| crystal | symmetry | case | method | electron affinity (EA) [eV] |
|---|---|---|---|---|
| beta-Sn3N4 | P63/m | (0001) surface, 3.5 Å film | PBE+D3 | 4.91 |